rev-vdW-DF2 run on CaZnPbAs2 [R-3m] finished: formation energy per atom = -0.61 eV atom⁻¹
HSE06+D3 run on MoSe2 [P-6m2] finished: formation energy per atom = -0.71 eV atom⁻¹ [measured: MoSe2 (P63/mmc): formation enthalpy -0.8098 eV/atom (298 K, fluorine combustion calorimetry)]
r2SCAN+rVV10 run on La2Bi [I4/mmm] finished: formation energy per atom = -0.93 eV atom⁻¹
r2SCAN run on V2MnCo2Si [I41/amd] finished: formation energy per atom = -0.29 eV atom⁻¹
r2SCAN run on RbMnZnAs2 [Pnma] finished: formation energy per atom = -0.43 eV atom⁻¹
r2SCAN+U run on Y11GaW12O48 [Cm] finished: formation energy per atom = -2.85 eV atom⁻¹
HSE06+D3 run on CsKBaO2 [P212121] finished: formation energy per atom = -1.74 eV atom⁻¹
PBEsol run on Pt2ZnAl2Si [I-42d] finished: formation energy per atom = -0.69 eV atom⁻¹
r2SCAN+rVV10 run on Li2SrGeTe4 [I-42m] finished: formation energy per atom = -0.97 eV atom⁻¹
r2SCAN run on Sm4RhSn4 [C2/m] finished: formation energy per atom = -0.89 eV atom⁻¹
r2SCAN run on Cs20As4PoS15F8 [Cm] finished: formation energy per atom = -1.60 eV atom⁻¹
r2SCAN run on L12 HfPt3 [Pm-3m] finished: formation energy per atom = -1.16 eV atom⁻¹ [measured: HfPt3 (P63/mmc): formation enthalpy -513 kJ/mol (298 K)]
r2SCAN run on CuTi15C6N10 [Im-3m], no spin finished: formation energy per atom = -1.43 eV atom⁻¹
r2SCAN+rVV10 run on Mg3W4Se4S4Cl6 [P3] finished: formation energy per atom = -1.37 eV atom⁻¹
HSEsol run on LiNiSb [F-43m] finished: formation energy per atom = -0.38 eV atom⁻¹
r2SCAN+rVV10 run on K2WO3 [Immm] finished: formation energy per atom = -1.96 eV atom⁻¹
r2SCAN run on CaZn2P2 [P-3m1] finished: formation energy per atom = -0.85 eV atom⁻¹
SCAN run on Ba3AlO [Imma] finished: formation energy per atom = -1.21 eV atom⁻¹
r2SCAN run on Hf2SnGeO8 [I-42m] finished: formation energy per atom = -2.75 eV atom⁻¹
r2SCAN+rVV10 run on Ga3AsSe3 [Pc] finished: formation energy per atom = -0.62 eV atom⁻¹
HSE06 run on YCu2ScTeSe3 [P3m1] finished: formation energy per atom = -1.29 eV atom⁻¹
r2SCAN run on La6AsS5 [C2/m] finished: formation energy per atom = -2.35 eV atom⁻¹
r2SCAN run on La2In3Pb5 [Cmmm] finished: formation energy per atom = -0.40 eV atom⁻¹
r2SCAN+rVV10 run on La2Al2Si2As [R-3m] finished: formation energy per atom = -0.85 eV atom⁻¹